[r2SCAN] TlInTeS (R3m): cell volume per atom = 29 Å3/atom
[r2SCAN] Y3Ga2As2 (R-3m): cell volume per atom = 23 Å3/atom
[r2SCAN+rVV10] CdSb2S4 (R-3m): cell volume per atom = 23 Å3/atom
[r2SCAN+rVV10] Cs2NiTe4 (Cmcm): cell volume per atom = 40 Å3/atom
[HSE06] Pb2BiNbO6 (R3): cell volume per atom = 16 Å3/atom
[r2SCAN+rVV10] LiPtIn2 (Fm-3m): cell volume per atom = 17 Å3/atom
[r2SCAN+rVV10] Cs2NaCoF6 (Fm-3m): cell volume per atom = 16 Å3/atom
[r2SCAN+rVV10] Tl2BaTe2 (R-3m): cell volume per atom = 38 Å3/atom